Calculated properties

Within the study of a defect (r2SCAN, against HSE06's band edges), W on Pa's site in Li3PaS4 (P2/c) is found to have a defect formation enthalpy at mid-gap EF under the growth conditions most favourable to the defect of 1.08 eV.

Within the study of a defect (r2SCAN+rVV10, against HSE06's band edges), an interstitial Ag atom in Bi4SiSe7 (P-3m1) is found to have a defect formation enthalpy at mid-gap EF under the growth conditions most favourable to the defect of 0.06 eV and a formation energy of the interstitial with the Fermi level at midgap, referenced to the pure element of 0.06 eV.

An interstitial C atom in Cu2CdGeTe2Se2 (C2) was studied in the study of a defect (r2SCAN+rVV10, against HSE06's band edges), where its defect formation enthalpy at mid-gap EF under the growth conditions most favourable to the defect equals 4.09 eV and its formation energy of the interstitial with the Fermi level at midgap, referenced to the pure element equals 4.09 eV.

Within the study of a defect (r2SCAN+rVV10, against HSE06's band edges), an interstitial S atom in HfSe2 (P-3m1) is found to have a defect formation enthalpy at mid-gap EF under the growth conditions most favourable to the defect of 1.53 eV and a formation energy of the interstitial with the Fermi level at midgap, referenced to the pure element of 1.09 eV.

An interstitial F atom in GeO (P2_12_12_1) was studied in the study of a defect (r2SCAN, against HSE06's band edges), where its defect formation enthalpy at mid-gap EF under the growth conditions most favourable to the defect equals 0.93 eV and its formation energy of the interstitial with the Fermi level at midgap, referenced to the pure element equals -2.35 eV.

A vanadium atom occupying a Mo lattice site in MoS2 (P6_3/mmc) was studied in the study of a defect (r2SCAN+rVV10, against HSE06's band edges), where its defect formation enthalpy at mid-gap EF under the growth conditions most favourable to the defect equals -0.26 eV.

An interstitial Br atom in Bi3Te2S (P-3m1) was studied in the study of a defect (r2SCAN+rVV10, against HSE06's band edges), where its defect formation enthalpy at mid-gap EF under the growth conditions most favourable to the defect equals 1.76 eV and its formation energy of the interstitial with the Fermi level at midgap, referenced to the pure element equals 0.55 eV.

Interstitial Ag in Cu2CdGeTe3Se (Cm) was studied in the study of a defect (r2SCAN+rVV10, against HSE06's band edges), where its defect formation enthalpy at mid-gap EF under the growth conditions most favourable to the defect equals 0.87 eV and its formation energy of the interstitial with the Fermi level at midgap, referenced to the pure element equals 0.82 eV.

Within the study of a defect (r2SCAN, against HSE06's band edges), an interstitial C atom in Ag2BeSiS4 (I-4) is found to have a defect formation enthalpy at mid-gap EF under the growth conditions most favourable to the defect of 3.83 eV and a formation energy of the interstitial with the Fermi level at midgap, referenced to the pure element of 3.83 eV.

Within the study of a defect (r2SCAN, against HSE06's band edges), a Cu atom occupying an In lattice site in ZnIn2GeN4 (I-42m) is found to have a defect formation enthalpy at mid-gap EF under the growth conditions most favourable to the defect of 3.15 eV.

An interstitial Cu atom in Ga4Sb3As (P-43m) was studied in the study of a defect (r2SCAN+rVV10, against HSE06's band edges), where its defect formation enthalpy at mid-gap EF under the growth conditions most favourable to the defect equals 1.37 eV and its formation energy of the interstitial with the Fermi level at midgap, referenced to the pure element equals 1.37 eV.

Within the study of a defect (r2SCAN+rVV10, against HSE06's band edges), an interstitial Mg atom in Cu2InGaTe2Se2 (C2) is found to have a defect formation enthalpy at mid-gap EF under the growth conditions most favourable to the defect of 2.32 eV and a formation energy of the interstitial with the Fermi level at midgap, referenced to the pure element of 0.26 eV.

Within the study of a defect (r2SCAN, against HSE06's band edges, with one trapped carrier's self-interaction removed), a N atom occupying a Se lattice site in Cu2MgSiSe3S (Cm) is found to have a defect formation enthalpy at mid-gap EF under the growth conditions most favourable to the defect of 2.14 eV.

Within the study of a defect (r2SCAN, against HSE06's band edges), the N self-interstitial in Zn2TaN3 (Cmc2_1) is found to have a defect formation enthalpy at mid-gap EF under the growth conditions most favourable to the defect of 3.22 eV and a formation energy of the interstitial with the Fermi level at midgap, referenced to the pure element of 2.67 eV.

Within the study of a defect (r2SCAN, against HSE06's band edges, with one trapped carrier's self-interaction removed), an interstitial Li atom in ZnCN2 (I-42d) is found to have a defect formation enthalpy at mid-gap EF under the growth conditions most favourable to the defect of 0.69 eV and a formation energy of the interstitial with the Fermi level at midgap, referenced to the pure element of -0.92 eV.

Within the study of a defect (r2SCAN, against HSE06's band edges), a Se-on-S antisite in Zn8Se7S (F-43m) is found to have a defect formation enthalpy at mid-gap EF under the growth conditions most favourable to the defect of -0.13 eV and a formation energy of the defect on its preferred site (Fermi level at midgap, most favourable chemical potentials) of -0.13 eV.